Within HSE06@PBE, a free-standing 2D crystal of Sn<sub>3</sub>S<sub>2</sub>Se<sub>4</sub> (No. 12) (thickness of 2 layers) is found to have a computed minimum direct band gap of 1.304 eV.